Rh(CH3C(O)CHC(CH2)O)(CO)2 adsorbed on Rh(100)
functional: rev-vdW-DF2
shortest Rh-Rh bond length at the adsorbate/surface interface: 2.69 Å
shortest C-Rh distance (adsorbate C, surface Rh): 1.95 Å
shortest O-Rh distance (adsorbate O, surface Rh): 2.08 Å
largest C-C bond length inside the adsorbate: 1.51 Å
longest intra-adsorbate Rh-O bond length: 2.21 Å
longest intra-adsorbate C-O bond length: 1.36 Å